[r2SCAN0] cesium magnesium fluoride (CsMgF3) in P63/mmc: calculated band gap = 10.33 eV
[r2SCAN] ZrMn3FePt5 intermetallic in Pm: net moment = 0.00 μB/atom
[r2SCAN] yttrium iridium boride (YIrB) in P63/mmc: density = 9.80 g/cm³, energy above competing phases = 13 meV/atom, cohesive energy = 6.61 eV/atom, states at Fermi level = 0.57 per eV per atom
[HSE06] barium antimonate (BaSb2O6) in P-31m: net moment = 0.00 μB/atom
[r2SCAN] Rb2TaSbO6 in C2/m: energy of formation = -2.30 eV/atom
[r2SCAN] Na3Li4Ca4Bi5 in I-4: density = 4.44 g/cm³, energy above competing phases = 83 meV/atom, cohesive energy = 2.60 eV/atom
[diffusion Monte Carlo on cohesion (with LDA's fixed nodes)] bromine trifluoride (BrF3) in Cmc21: cohesive energy by diffusion Monte Carlo = 1.73 eV per atom
[r2SCAN] CeGd2Pt2 intermetallic in R-3: largest atomic moment = 7.19 μB, magnetisation = 1.53 T, size of the spin polarisation at Fermi level = 19 %, lead of parallel spins over the best other order = 8 meV per magnetic atom
[PBE] magnesium scandium aluminum oxide (Mg2ScAlO5) in P63mc: calculated least direct gap = 4.05 eV
[r2SCAN+U] iron iridium oxide (Fe2IrO6) in P42/mnm: net moment = 0.00 μB/atom
[r2SCAN+U fit to orders] manganese iron chloride (Mn2FeCl6) in P42/mnm, transition: Néel: Curie-Weiss temperature by the fit to orders = -119 K, magnon bandwidth by the fit to orders = 16 meV, magnon speed by the fit to orders = 5.7 km/s
[r2SCAN] LiLaS2 in P212121: energy of formation = -2.09 eV/atom